Rb₂FCl [P4/mbm] by SevenNet-0 (machine-learned potential) -> single-crystal elastic constant C44 1.09 GPa, highest Γ-point phonon frequency of the simulation cell 224.0 1/cm
ZnSnPAs [R3m], neutral Zn antisite on the P site, 28-atom cell by DFT (PBE) -> avg. 1NN radial relaxation around the defect (+ outward, − inward) 0.063 angstrom, largest displacement of a host atom 0.316 angstrom
TiSi [Cmmm], neutral Ti vacancy, 32-atom cell by DFT (r2SCAN) -> mean density of states in a window of roughly ±0.4 eV centred on E_F 0.593 states/eV per atom
ZrSnSSe₃ [Cm] by PET-MAD-S 1.6+D3(BJ) (machine-learned potential) -> bulk modulus B 33 GPa
Zr-Sn compound ZrSn₂ [Fddd] by DFT (PBE) -> E_form -0.43 eV/atom
MgFeF₄ (magnesium iron fluoride) [Cmmm], (100)-oriented surface, 13.3 Å film by DFT (PBEsol) -> mean nearest-neighbour (NN) spacing 1.979 angstrom, distance between the top and bottom atomic planes of the slab 12.78 angstrom, minimum atomic pair distance r_min 1.879 angstrom
Tl₃ClBr₂ [P6̄m2], Se substitutional on Br, 1 in 8 by RPBE (remark: doubtful: the moment doesn't fit the electron count, so bands are partly filled on this k-mesh) -> total spin magnetic moment of the cell 0.665 μB, max. atomic spin moment m_s 0.270 μB
Cu₃AgO₂ (copper silver oxide) [R3̄m] by MACE-MPA-0 (machine-learned potential) -> bulk modulus B 72 GPa
O3-type sodium chromium disulfide [R3̄m] by DFT (PBE) -> net spin moment 0.75 Bohr magnetons per atom
TaWMo₃P₅ (tantalum tungsten molybdenum phosphide) [P3m1], C substitutional on P (site 4 of 5), 1 in 20 by DFT (LDA) -> mean density of states in a window of roughly ±0.4 eV centred on E_F 0.389 states/eV per atom
Si₆C₅Ge [R3], neutral vacant C site (site 3 of 3), 24-atom cell, from the pure elements by DFT (PBE) (remark: doubtful: it includes the strain energy of another functional's geometry) -> formation energy 3.01 eV
ilmenite lithium niobate, F substitutional on O, 1 in 24 by SevenNet-0 (machine-learned potential) -> substitution energy -1.02 eV
Rb₂LiFeF₆ (rubidium lithium iron fluoride) [P3̄m1], (112̄0)-oriented surface, 6.1 Å film by DFT (PBEsol) (remark: doubtful: it includes the strain energy of another functional's geometry) -> γ_surf 0.26 J/m²
BaSrTiZrO₆ [Pmmm] by MACE-MPA-0 (machine-learned potential) -> bulk modulus B 157 GPa
stishovite (SiO2) [P42/mnm], Al substituting for Si, 1 in 8 by RPBE (remark: doubtful: it includes the strain energy of another functional's geometry) -> substitution energy 0.80 eV
ordered Sc₀.₅Al₀.₅N [R3̄m] by r2SCAN+D3(BJ)-ATM -> mean clamped-ion dielectric constant 7.147